Compound & System & Method & Remark & Initial-state oxygen 1s core-electron binding energy minus its mean value in the film without defects [eV] \\
\hline
InGaZnO$_4$ (amorphous, low density, 4.75 g/cm³) & O atom (neighbours Ga at 1.85 Å (which has 4 O), Zn at 1.96 Å (4 O), In at 2.04 Å (5 O)), defect-free, quenched sample 4 & DFT (r2SCAN) & not checked against measurements; a learned potential made the glass & -0.46 \\